Simulation summary

We ran LDA on r2SCAN+rVV10 geometries on a Pca2_1 Hf0.5Zr0.5O2(001) ferroelectric capacitor with Si-terminated CoSi2(001) electrodes under short-circuit boundary conditions (8 cation planes thick, ordered alloy, fluorite-type CoSi2 strained to fit the film, abrupt single-domain model, polarization counted from cubic fluorite, with 1 O removed for each outermost cation at its top interface, polarized away from the top interface) (remark: the same calculation in HSE06 missed its lab check; the electrode is strained by up to 5.1%) and found that its electron barrier (interface that the polarization points away from) is 1.22 eV, its electron barrier (interface that the polarization points toward) is 1.24 eV, its hole barrier (interface that the polarization points away from) is 2.77 eV and its hole barrier (interface that the polarization points toward) is 2.75 eV. When a shorted capacitor of polar (Pca21) Hf0.5Zr0.5O2 (001) between W(110) electrodes (8 cation planes thick, ordered alloy, bcc W strained to fit the film, abrupt single-domain model, polarization counted from cubic fluorite, with 1/2 F added for each outermost cation at its top interface, polarized toward the top interface) is calculated with RPBE on r2SCAN+rVV10 geometries (remark: the same calculation in HSE06 missed its lab check), the electron barrier (interface that the polarization points away from) is 1.52 eV, the electron barrier (interface that the polarization points toward) is 1.75 eV, the hole barrier (interface that the polarization points away from) is 2.67 eV and the hole barrier (interface that the polarization points toward) is 2.43 eV. We ran HSE06 band edges on the r2SCAN+rVV10 line-up on a shorted capacitor of polar (Pca21) ZrO2 (001) between Ag(111) electrodes (8 cation planes thick, fcc Ag strained to fit the film, abrupt single-domain model, polarization counted from cubic fluorite) (remark: this method missed its lab check; the electrode is strained by up to 5.3%) and found that its electron barrier (interface that the polarization points away from) is 2.40 eV, its electron barrier (interface that the polarization points toward) is 2.32 eV, its hole barrier (interface that the polarization points away from) is 3.21 eV and its hole barrier (interface that the polarization points toward) is 3.29 eV. We ran HSE06 band edges on the r2SCAN+rVV10 line-up on a shorted capacitor of wurtzite Al0.67Sc0.33N (0001) between Pt(111) electrodes (8 cation planes thick, ordered alloy with zigzag chains of the rarer cation, fcc Pt strained to fit the film, abrupt single-domain model) (remark: this method missed its lab check) and found that its electron barrier (interface that the polarization points away from) is 2.21 eV, its electron barrier (interface that the polarization points toward) is 2.56 eV, its hole barrier (interface that the polarization points away from) is 2.05 eV and its hole barrier (interface that the polarization points toward) is 1.70 eV.